Computed values

r2SCAN (VASP) predicts that interstitial Na at the (4,1) stacking fault on the (0001) plane of hexagonal carborundum (SiC) (P6$_{3}$mc) (4H host, Zhdanov sequence running toward the Si-terminated surface, +1 charge state, energy zero at its ground-state bulk site on the polar SF's lower-energy side) (remark: not checked against measurements; uncertain by about 0.005 eV from the potential step across the fault) has a site energy (4.1 Å from the fault's middle towards the anion face, beside 4 Si and 6 C) of 1.795 eV, a site energy (8.5 Å from the fault's middle towards the anion face, beside 4 C) of 1.400 eV, a site energy (8.5 Å from the fault's middle towards the cation face, beside 4 Si and 6 C) of 1.842 eV, a site energy (9.1 Å from the fault's middle towards the cation face, beside 4 C) of 1.465 eV and a site energy (9.1 Å from the fault's middle towards the anion face, beside 4 Si and 6 C) of 1.777 eV. r2SCAN (VASP) predicts that a substitutional titanium atom occupying the germanium site at the (0001) stacking fault of type I3 (T2) in hexagonal germanium (Ge) (P6$_{3}$/mmc) (charge q = 0, vs. the same site in the bulk crystal) (remark: not checked against measurements) has a site energy (1.2 Å from the fault's middle, in hexagonal stacking) of 0.089 eV, a site energy (2.1 Å from the fault's middle, in cubic stacking) of 0.127 eV, a site energy (4.5 Å from the fault's middle, in cubic stacking) of 0.124 eV, a site energy (5.3 Å from the fault's middle, in hexagonal stacking) of 0.073 eV and a site energy (11.1 Å from the fault's middle, in hexagonal stacking) of -0.001 eV. r2SCAN (VASP) gives the Ni interstitial at an extrinsic (111) SF in cubic elemental silicon (Si) (Fd-3m) (q = 0, with respect to the lowest-energy site in the bulk) (remark: not checked against measurements) a site energy (0.1 Å from the fault's middle, beside 6 Si) of -0.020 eV, a site energy (1.7 Å from the fault's middle, beside 6 Si) of -0.118 eV, a site energy (3.1 Å from the fault's middle, beside 2 Si) of -0.337 eV and a site energy (12.5 Å from the fault's middle, beside 6 Si) of 0.000 eV. r2SCAN (VASP) predicts that Te substituting for As at an intrinsic stacking fault (ISF) on (111) in cubic gallium monoarsenide (GaAs) (F-43m) (net charge +1, measured from its energy in the bulk on whichever side of the polar fault is lower in energy) (remark: not checked against measurements; uncertain by about 0.005 eV from the potential step across the fault) has a site energy (0.4 Å from the fault's middle towards the anion face, in hexagonal stacking) of -0.046 eV, a site energy (2.9 Å from the fault's middle towards the cation face, in hexagonal stacking) of -0.032 eV, a site energy (3.7 Å from the fault's middle towards the anion face, in cubic stacking) of -0.012 eV and a site energy (10.2 Å from the fault's middle towards the anion face, in cubic stacking) of 0.002 eV.